Formula  Space group  Case  Functional  Remark  Result  experiment
W17O47  P2/m  -  HSE06  -  maximum on-site magnetic moment 0.27 μB; saturation magnetic polarisation J_s 0.03 T  -
barium gold tin sulfide (BaAu2SnS4)  C2221, no. 20  -  r2SCAN+rVV10  -  heat of formation -0.89 eV/atom  -
lithium bismuth oxide (Li4Bi2O5)  P-1, no. 2  -  HSE06  -  calculated min. direct gap 3.59 eV  -
niobium arsenide (Nb4As3)  Cmcm, no. 63  -  r2SCAN+rVV10  -  mass density 8.15 g/cc; energy relative to competing phases 25 meV/atom; cohesive energy 5.91 eV/atom; N(E_F) 0.50 per eV per atom  -
rhombohedral double perovskite Ba2BiSbO6  -  -  r2SCAN  -  heat of formation -2.24 eV/atom  -
Na4PbO4 (sodium orthoplumbate)  Cmcm, no. 63  -  r2SCAN  -  mass density 4.31 g/cc; energy relative to competing phases 39 meV/atom; cohesive energy 3.47 eV/atom  -
barium copper phosphide (Ba2Cu6P3)  P-62m, no. 189  -  r2SCAN+rVV10  -  atomic volume 19.6 Å3/atom  -
lithium bismuth sulfide (Li3BiS3)  P-31m, no. 162  (0001) surface plane  r2SCAN  -  E_vac − E_VBM 4.88 eV  -
rosiaite-type manganese(II) antimonate  -  -  Boltzmann equation in r2SCAN+U  without scattering by spins  r2SCAN+U Boltzmann-transport phonon thermal conductivity anisotropy factor (highest/lowest direction) at T = 300 K 2.08; minimum over directions of the lattice thermal conductivity κ_l at 300 K from Boltzmann transport using r2SCAN with a Hubbard U correction 6.05 W m-1 K-1; directionally averaged κ_L at 300 K (BTE, r2SCAN+U) 10.39 W m-1 K-1; r2SCAN+U direction-averaged lattice thermal conductivity κ_L for 20 nm grains at 300 K 4.03 W m-1 K-1  -
intermetallic LaYAl4  F-43m, no. 216  -  r2SCAN, quasi-harmonic to first order  -  r²SCAN orientation-averaged coefficient of linear thermal expansion at 300 K 11.45 ppm/°C; r²SCAN mean coefficient of linear thermal expansion (CLTE) between 300 and 1000 K 12.2 ppm/°C; thermodynamic Gruneisen parameter γ_th at T = 300 K from the r2SCAN meta-GGA 1.41; α_V B_T (300 K, r²SCAN) 2.57 MPa/K  -
FeB2 (iron diboride)  Pnma, no. 62  -  r2SCAN  -  modulus of elasticity in shear 255 GPa; Young's modulus E 608 GPa  -
cadmium zinc selenide (CdZn3Se4)  P-43m, no. 215  -  r2SCAN  -  ion-clamped dielectric constant (r²SCAN) 6.44  -
cesium indium sulfide (CsIn5S8)  C2/m, no. 12  -  r2SCAN  -  net spin moment 0.00 μB per atom  -
La4Sb2Te  I-42d  -  r2SCAN+rVV10  -  bulk modulus B_0 61 GPa  -
Li3Sc5S8  R-3m  -  r2SCAN  -  atomic volume 17.6 Å3/atom  -
VF3  R-3c  -  r2SCAN  -  heat of formation -3.28 eV/atom  formation enthalpy = -319 kcal/mol, or -3.46 eV/atom (298 K)